First-principles data

Crystal	Space group	Case	Functional	Result
Th5PSe4	I4/mmm	-	r²SCAN+rVV10	atomic volume 25.8 Å3/atom
Ag2ZrTeO6	R-3	-	r2SCAN meta-GGA	me* (DOS) 0.36 m₀; conduction band effective density of states Nc at room temperature 5.4e+18 cm^-3; energy distance from the lowest conduction band to the next 1.96 eV; hole eff. mass 2.9 m₀; hole density-of-states effective mass 8.0 m₀; Nv at room temperature 5.7e+20 cm^-3
hexagonal BaZn3	P6_3/mmc	-	r2SCAN meta-GGA	lightness (L*) 80; a* value -4; CIELAB b* (+ yellow, − blue) -4; chroma (C*ab) 6
KAg2CrCl6	R3	-	r²SCAN+U+rVV10	spin splitting between the valence band edges 0.03 eV; fully spin-polarised energy range at the bottom of the conduction band 1.21 eV
Ba2LaInTe4	P2/m	-	r²SCAN+rVV10	average Bader volume of Ba 29.6 Å3; average Bader volume of La 24.7 Å3; average Bader volume of In 29.9 Å3; average Bader volume of Te 50.3 Å3
tetragonal Al9Pt2Y	I4_1/amd	-	r2SCAN meta-GGA	Vzz(Y) -1.27 ×10²¹ V/m²; EFG asymmetry (Y) 0.00
tetragonal Mn3MoV2	P4/mmm	-	r2SCAN meta-GGA	average Bader volume of V 11.5 Å3; average Bader volume of Mo 16.4 Å3; average Bader volume of Mn 13.9 Å3
tetragonal BiTeTh	P4/nmm	-	r²SCAN+rVV10	average net Bader charge per Bi atom -0.61 e; average net Bader charge per Th atom 1.80 e; average net Bader charge per Te atom -1.18 e
tetragonal Ni12Sb3Sn	P4/mmm	119Sn Mössbauer effect	r2SCAN meta-GGA	chemical isomer shift of tin relative to SnO2 or CaSnO3 1.37 mm/s; quadrupole splitting (QS) at the Sn site 0.02 mm/s; Vzz(Sn) -0.27 ×10²¹ V/m²; EFG asymmetry (Sn) 0.00
triclinic Ac2AgO8Pu	P-1	-	r²SCAN shifted to the HSE06 gap	long-wavelength index of refraction 2.29; high-frequency dielectric constant 5.24; refractive index n (λ = 589 nm) 2.47; Δn(λ → ∞) 0.420; birefringence Δn at 589 nm 0.540; direct absorption edge (α = 1 μm⁻¹) 2.52 eV
monoclinic Cl8K2Pu3	C2/m	-	r²SCAN+rVV10	minimum plutonium–chlorine bond distance d_min 2.80 Å; minimum potassium–chlorine bond distance d_min 3.01 Å
cubic Ca4H22Mg4Ru3	P-43m	-	r2SCAN meta-GGA	formation energy from the elements -0.56 eV per atom
monoclinic Co2Sn3	C2/c	-	r2SCAN meta-GGA	G 45.1 GPa; Young's modulus 116 GPa; Poisson's coefficient ν 0.29; mass per unit volume 8.29 g/cm^3; bulk modulus of elasticity 88.1 GPa; universal anisotropy factor AU 1.5
NbOsTe4	Pmn21	-	r²SCAN+rVV10	minimum osmium–tellurium bond distance d_min 2.67 Å; minimum niobium–tellurium bond distance d_min 2.68 Å
hexagonal Al2RhY6	P-62m	-	r2SCAN meta-GGA	minimum yttrium–rhodium bond distance d_min 2.83 Å; minimum yttrium–aluminum bond distance d_min 3.22 Å
tetragonal GaPd4Pt4	I4/mmm	-	r2SCAN meta-GGA	density of states at the Fermi level 1.03 per eV per atom